Computed values

PET-OMat-S+D3(BJ) (machine-learned potential) gives Al3NP2 (P3m1) (biaxially strained by -1% in the (0001) plane) a cell volume per atom of 16.4 Å³/atom. SOGGA11 gives La2NiSn (R3m) (remark: doubtful: the cell isn't fully relaxed) a cell volume per atom of 24.7 Å³/atom.